DFT results

PBEsol predicts that zinc-blende ZnS (space group F$\bar{4}$3m, No. 216) has an energy relative to wurtzite of -2.76 meV per atom.